DFT results

We ran r²SCAN on AgScP2O7 (C2, No. 5) (at 600 K) and found that its κL,a is 1.7 W/(m·K), its κL along b is 1.2 W/(m·K) and its c-axis phonon thermal conductivity kph is 1.8 W/(m·K).
We ran r²SCAN + SOC on Cu2WO4 (P-1, No. 2) (remark: The undoped crystal's own electrons and holes change the coefficient by 10 μV/K or more up to 10¹⁹ per cm³ at 900 K, and the second set's often at heavier doping and lower temperature too. Those values, of which some even have their sign reversed, hang on the gap, and on giving electrons and holes the same relaxation time. r2SCAN usually makes a gap too narrow. HSE06 gives these bands a gap of 2.29 eV; The holes are so heavy that they may hop rather than move in bands, which the calculation assumes) and found that its thermopower S (undoped, best-conducting direction, 600 K) is -800 μV/K, its thermopower S (undoped, best-conducting direction, 900 K) is -612 μV/K, its thermoelectric power of the undoped crystal along its second-best conducting axis at 600 K is -423 μV/K, its thermoelectric power of the undoped crystal along its second-best conducting axis at 900 K is -252 μV/K, its zero-doping Seebeck coefficient at 600 K in the third most conductive principal direction is -115 μV/K and its zero-doping Seebeck coefficient at 900 K in the third most conductive principal direction is -134 μV/K.
We ran r²SCAN on Sr3Ca3As4P2 (P-62m, No. 189) and found that its refractive index n⊥ for polarisation normal to c is 2.477 and its index of refraction for c-polarized light is 3.135.
We ran r²SCAN+U on Na3CrF6 (P2_1/c, No. 14) and found that its Na a-axis RMS displacement at 298 K is 0.123 Å, its root mean square displacement (RMSD) of Na along the crystallographic b axis at 298 K is 0.113 Å, its u_rms of Na along c at 298 K is 0.139 Å, its Cr a-axis RMS displacement at 298 K is 0.085 Å, its root mean square displacement (RMSD) of Cr along the crystallographic b axis at 298 K is 0.080 Å and its u_rms of Cr along c at 298 K is 0.086 Å.
When CrV2S6 (P2/c, No. 13) (at 600 K) is calculated with r²SCAN+rVV10, the cubic-to-harmonic force ratio in percent at classical thermal displacements is 24, the percent 4-phonon contribution to τ⁻¹ of heat-carrying phonons is 11 and the percentage of lattice thermal conductivity from wave-like tunnelling is 11.
When V(CO3)2 (P2_1/c, No. 14) is calculated with r²SCAN+U (remark: without LO-TO splitting), the highest optical phonon frequency at Γ is 1585 cm-1.
When PBr7 (Pnma) is calculated with r²SCAN and r²SCAN+rVV10, the high-frequency relative permittivity is 4.92, the lattice contribution to the static dielectric constant is 4.92, the refraction index is 2.22, the birefringence δ is 0.335, the sub-bandgap reflectance is 0.143 and the electronic dipole polarizability is 34.7 Å³ per formula unit.
We ran r²SCAN on LaSbO4 (P2_1/c, No. 14) (at 600 K) and found that its 50% thermal conductivity accumulation frequency at 100 nm grain size is 62 cm-1 and its 90% thermal conductivity accumulation frequency at 100 nm grain size is 373 cm-1.